PBEsol against the same mixture relaxed again run on WAl4 in Cm, compare: mixture finished: energy above the competing phase assemblage at the GGA-PBEsol level = 18 meV atom⁻¹